DFT results

Compound, Symmetry, System, Functional, Remark, Result, measured
NaMgAs, #129, -, DFT-r2SCAN, -, calculated band gap 1.70 eV, -
Ba2ZrPbO6, #123, -1.2% (001) biaxial strain, DFT-PBEsol, -, mean atomic volume 14.8 A^3/atom, -
Cs3NbAl2Si3, #189, -, DFT-PBE, -, N(E) within ~0.2 eV of E_F 0.972 states/eV per atom, -
Ge3Sc2Se3Te3, #12, pressurized to 1.5 GPa, DFT-HSE06, -, calculated band gap 0.76 eV, -
ordered Mg0.5Zn0.5Se, #166, [0001] axis strained uniaxially by +2%, DFT-PBEsol, -, direction-averaged hole mass m_h (harmonic mean) 0.536 mₑ; energy relative to the unstrained structure 2.851 meV per atom; uniaxial tensile stress (negative in compression) 2.196 GPa, -
Li6SiMoO8, Pm, -, DFT-PBE, doubtful, electron effective mass m* 6.51 mₑ, -
indium(II) sulfide (InS), #186, -, DFT-PBEsol, -, energy relative to the Pnnm phase 254.4 meV per atom, -
Hf2Ta3WC6, C2, -1% uniaxial strain along [100], DFT-PBE, -, mean atomic volume 11.4 A^3/atom, -
RuIr3Si8, #12, -, PET-OMat-S (machine-learned potential), -, mean atomic volume 15.6 A^3/atom, -
Ba2CaSn3O9, #164, -, DFT-r2SCAN, -, mean atomic volume 13.7 A^3/atom, -
HfSe2, P21/c, -2% biaxial strain in the (100) plane, HSE06@PBE, -, calculated band gap 1.42 eV, unstrained HfSe2 (1T): band gap 1.1 eV (indirect)
O1-nickel(IV) oxide, #164, -, PBE+D3(BJ), -, lattice parameter a 2.818 angstrom; D_calc 4.985 g/cm^3; average nearest-neighbor distance 1.881 angstrom; shortest O–neighbor distance in the first coordination shell 1.881 angstrom; largest O–ligand distance in the first coordination shell 1.881 angstrom, -
rhombohedral elemental bismuth, #166, -, DFT-PBE, -, D_calc 9.433 g/cm^3; average nearest-neighbor distance 3.108 angstrom; lattice parameter a 4.581 angstrom; unit cell dimension c 12.14 angstrom; average nearest-neighbor distance at the 6-coordinate Bi site 3.345 angstrom, "density 9.8 g/cm³ (rhombohedral, 298 K), a = 4.546, c = 11.862 Å (rhombohedral, 298 K, hexagonal axes)"
In2AlN3, #156, -1% (10-10) biaxial strain, DFT-PBEsol, -, mean atomic volume 13.6 A^3/atom, -
CuSbCl4, #10, -, PBE+D3(BJ), -, average nearest-neighbor distance at the 6-coordinate Sb site 2.678 angstrom, -
NaCu7O4, #12, -, DFT-PBE, -, mean atomic volume 14.1 A^3/atom, -
ordered Mg0.25Hg0.75S, #38, -, PBE+D3(BJ), -, formation energy -0.56 eV atom⁻¹, -
Pb2ZrTiO6, P4mm, -, DFT-PBEsol, -, energy relative to the I4mm phase -7.14 meV per atom, -
In2Al2SbAs3, #160, -, PET-OMAD-S (machine-learned potential), without LO-TO splitting, highest phonon wavenumber at q = 0 (without LO–TO splitting) 351 cm^-1, -
RbCdScN2, #115, -, DFT-PBE, -, "lowest ω_opt(Γ) (< 0 if imaginary) 40.59 cm^-1; relative permittivity ε_r (electronic contribution, averaged over directions) 5.756; static refractive index n(0) averaged over directions 2.399", -
Sc3SnC, #221, -, DFT-PBE, without LO-TO splitting, highest phonon wavenumber at q = 0 (without LO–TO splitting) 493 cm^-1, -
CuGeP2, I-42d, -, PET-OMat-S (machine-learned potential), -, elastic constant C44 31.34 GPa, -
Sr2SnNbO6, #123, -, DFT-PBEsol, doubtful: it includes the strain energy of another functional's geometry, formation energy -2.58 eV atom⁻¹, -
In2GaAlN4, #156, "P3m1 ordering, 30% unlike pairs", PET-OMAD-S (machine-learned potential), -, configurational energy relative to the ordered P3m1 structure containing 20% unlike pairs -1.612 meV per atom, -